Compound  Symmetry  Case  Theory  Remark  Result
amorphous indium gallium zinc oxide with an atomic ratio of In:Ga:Zn = 1:3:6  -  Ga atom (bonded to 4 O at 1.80 to 1.89 Å) (the higher in coupling of 2 such), pristine structure from quench run 2  DFT-r2SCAN  such values missed their lab check; a learned potential made the glass  quadrupole coupling C_Q of ⁷¹Ga 22.7 MHz; field-gradient asymmetry η 0.66
Ir(111) with one top-layer Ir atom replaced by W  -  -  rev-vdW-DF2  -  height of W above the clean surface's top atoms -0.02 Å; displacement of W from the lattice site 0.02 Å; distance from W to the nearest Ir 2.64 Å; Bader charge of W 1.10 e; largest displacement of a host atom 0.04 Å
elementary step SiH2Cl2* → SiHCl2* + H* on CoSi(100) (Co/Si termination, Cl precoverage 8.5 nm⁻²)  -  1.17 nm² surface supercell  rev-vdW-DF2  this method missed its lab check on clean surfaces' barriers; the surface itself rearranges; getting through the layer probably has a higher barrier; it binds differently on the clean surface; the top lies below the separated reactants or products  energy of the transition state less that on the clean surface, both relative to the gas 1.90 eV
a-InGaZnO4 at a low density of 5.24 g/cm³  -  O atom (bonded to 2 Ga and 2 Zn at 1.88 to 2.08 Å), pristine structure from quench run 8  DFT-r2SCAN  such values missed their lab check; a learned potential made the glass  quadrupole coupling C_Q of ¹⁷O -2.88 MHz; field-gradient asymmetry η 0.41
YCo2Si2  I4/mmm  (001) top surface, current in that plane and perpendicular to [100], single crystal with fully diffuse surfaces  r2SCAN + a Boltzmann size-effect model  not checked against measurements; its bulk resistivity comes from a calculation that missed its lab check  square-wire resistivity at 295 K (5 nm wide) 54.3 μΩ cm; square-wire resistivity at 295 K (10 nm wide) 35.9 μΩ cm; square-wire resistivity at 295 K (20 nm wide) 26.0 μΩ cm
iron film strained to the in-plane lattice constant of bare TiC(100)  -  θ = 1 ML  r2SCAN+rVV10  -  work function 4.12 eV; shortest distance from the first layer to substrate C 1.92 Å; Bader charge per atom of the first layer 0.15 e; magnitude of the top layer's Hirshfeld spin moment per atom 3.55 μB; top layer's d-band centre relative to the Fermi level -1.62 eV
O⁻ + InI⁺ ion-pair channel of gas-phase InOI under electron impact  -  -  CCSD(T)//ωB97X-D3(BJ)  not checked against measurements  thermochemical threshold energy at 0 K 9.79 eV
interstitial Al inside the layer in free-standing monolayer 2H-WSe2  -  -  DFT-HSE06  the same atoms are lower as another defect; such values missed their lab check  transition level above valence band (+1/0) 0.30 eV; transition level below conduction band (+1/0) 1.77 eV; transition level relative to the vacuum level (+1/0) -5.17 eV; transition level above valence band (0/-1) 1.23 eV; transition level below conduction band (0/-1) 0.84 eV; transition level relative to the vacuum level (0/-1) -4.24 eV
the aqueous equilibrium [Ru(C3H4N2)(H2O)5]³⁺ ⇌ [Ru(C3H4N2)(OH)(H2O)4]²⁺ + H⁺  -  ligand, in any protonation state: pyrazole  PBE0-D3(BJ)/SMD//B3LYP-D4 with 12 explicit outer waters  the same calculation in ωB97M-V/SMD missed its lab check; the method's mean absolute error on like measurements is 2.2 log units  pKa at 25 °C 1.6
dissociation of adsorbed SiH3OC(CH3)(CHC(CH3)(O)) into acac* and SiH3* on Co(0001)  -  acac: acetylacetonate  harmonic transition-state theory on rev-vdW-DF2  this method missed its lab check on barriers; a lower, chelated state may have been missed; the path may rise further; it probably has a faster way to split; only an estimate, as no saddle converged; further bonds break past the saddle  log10 of the forward rate constant in s⁻¹ (200 °C) 10.9; log10 of the forward rate constant in s⁻¹ (300 °C) 11.1; log10 of the forward rate constant in s⁻¹ (400 °C) 11.3
gas-phase dissociation Rh(C5Me5)(C2H4)⁺ → Rh(C2H4) + C5Me5⁺  -  -  ωB97M-V//ωB97X-D3(BJ)  not checked against measurements  dissociation energy at 0 K 4.06 eV
the reaction HCN* → CN* + H* on Si-terminated Mo3Si(110)  -  -  optB88-vdW//rev-vdW-DF2  the same calculation in rev-vdW-DF2 missed its lab check  activation barrier from the adsorbed reactant 0.95 eV; energy of the transition state relative to the gas-phase reactant -0.49 eV
amorphous Ga2O3  -  H atom (neighbours Ga at 1.71 Å (which has 4 O), Ga at 1.77 Å (4 O); nearest O at 2.65 and 2.66 Å) at an O vacancy holding one H (charge +1; as H on metal; the missing O was bonded to 3 Ga; nearest metals Ga at 1.7 Å, Ga at 1.9 Å, Ga at 2.5 Å, Ga at 3.1 Å and Ga at 3.5 Å)  LAK on r2SCAN geometries  such values missed their lab check, which had only other elements; a learned potential made the glass  quadrupole coupling C_Q of ²H 0.065 MHz; field-gradient asymmetry η 0.38
He + Bi system (two neutral atoms in free space)  -  lowest-energy electronic solution found, vs. two non-interacting atoms  scalar-relativistic ωB97M-V  not checked against measurements; lacks spin-orbit coupling, which matters here  interaction energy (3.25 Å apart) 0.041 eV
CH3CO on Ni/Si-terminated NiSi(111)  -  -  rev-vdW-DF2  -  net Bader charge on the adsorbate -1.86 e; work function change on adsorption (one adsorbate per 1.16 nm²) -0.12 eV; highest harmonic wavenumber of the adsorbate 3010 cm-1
a-Al2O3 (7.2 OH/nm²)  -  reaction O-H* + GaCl3 → O-GaCl2* + HCl at a full inhibitor layer of (dimethylamino)trimethylsilane (bound by SiMe3(NMe2) + H* → SiC3H9* + C2H7N; 2.7 per nm²), less one molecule per cell,, 1.11 nm² surface unit cell  ωB97M-V//r2SCAN+rVV10  not checked against measurements; from a constrained structure, not a true saddle; one patch of a glass that a learned potential made; the slab has a lower form; the true top may be higher  transition-state energy (relative to the separated reactants) -0.90 eV; activation barrier (from the adsorbed state) 1.32 eV; shift of the transition-state energy by the inhibitor (inhibited less uninhibited surface, each at its best site) 0.01 eV
Ba-doped SrTiO3 perovskite (3 Ba replacing Sr per 4 f.u.)  -  lowest arrangement found, (110) film at +2% biaxial strain, space group Pm  DFT (LDA)  not checked against measurements; for one orientation of the dopants  strain energy relative to the stress-free cell 45.0 meV per formula unit; mean in-plane stress (positive if tensile) 5.6 GPa
Ba-doped SrTiO3 perovskite (1 Ba replacing Sr per 8 f.u.)  -  stress-free, space group P1, pseudocubic axes a ≤ b ≤ c  DFT (LDA)  the same calculation in PBEsol on the r2SCAN+rVV10 structure missed its lab check  optical permittivity along a 6.36; optical permittivity along b 6.35; optical permittivity along c 6.39
Cu (111), bare  -  reaction Hf(MeCp)2Me(OMe) → Hf(MeCp)2(OMe)* + Me* (Hf(MeCp)2Me(OMe) = methoxo(methyl)bis(methylcyclopentadienyl)hafnium) at a full inhibitor layer of aniline (bound by aniline → C6H6N* + ½ H2; 5.4 per nm²), less one molecule per cell,, 1.48 nm² surface unit cell  optB88-vdW//r2SCAN+rVV10  not checked against measurements; a surface atom is drawn up, over an unknown barrier  reaction energy (from the separated reactants to the adsorbed products) 1.02 eV
Ti2InN  P6_3/mmc  r²SCAN geometry  r2SCAN + Boltzmann transport with a constant mean free path  not checked against measurements  transverse orbital magnetoresistance Δρ/ρ (averaged over three axes, with field times mean free path at 100 T nm) 1.5 %; transverse orbital magnetoresistance Δρ/ρ (averaged over three axes, with field times mean free path at 1000 T nm) 42 %; longitudinal orbital magnetoresistance Δρ/ρ (averaged over three axes, with field times mean free path at 100 T nm) 0.48 %; longitudinal orbital magnetoresistance Δρ/ρ (averaged over three axes, with field times mean free path at 1000 T nm) 9.1 %
gas-phase ligand exchange Rh(C2H4)2(acac) + BH3 → RhH(C2H4)2 + BH2OC(CH3)(CHC(CH3)(O))  -  acac: acetylacetonate  PBE0-D3(BJ)//ωB97X-D3(BJ)  not checked against measurements  reaction enthalpy at 298 K -56.5 kJ/mol
adsorbed cyclic CH(SiH)CHCHCHCH on the CoSi2(110) surface exposing both Co and Si  -  -  RPBE//rev-vdW-DF2  the same calculation in rev-vdW-DF2 missed its lab check  formation energy (against SiH4(g), CH4(g) and H2(g)) 6.56 eV
amorphous indium gallium zinc oxide with an atomic ratio of In:Ga:Zn = 1:1:2  -  O atom (bonded to 2 In and 1 Ga; 3.74 Å from the defect) at interstitial H (charge -1; as H on metal; nearest metals Zn at 1.7 Å, Zn at 1.8 Å, Ga at 2.2 Å, Zn at 2.9 Å and Zn at 3.1 Å)  LAK on r2SCAN geometries  such values missed their lab check; a learned potential made the glass; usually not the lowest form at this charge; includes a lasting rearrangement of the glass  quadrupole coupling C_Q of ¹⁷O 4.06 MHz
Si2=N• dangling bond near the Si4O5N2/Si(001) interface  -  3.7 Å into the amorphous Si4O5N2 from interface 2, total charge 0, reaction: N-H + H′2 → N-H′ + HH′  HSE06 + transition-state theory with a kT/h prefactor  one path at one site in one model; not checked against measurements  log10 of the zero-point-corrected forward rate per second (at 125 °C) -29.0; log10 of the zero-point-corrected forward rate per second (at 400 °C) -11.6; log10 of the zero-point-corrected reverse rate per second (at 125 °C) -26.5; log10 of the zero-point-corrected reverse rate per second (at 400 °C) -10.2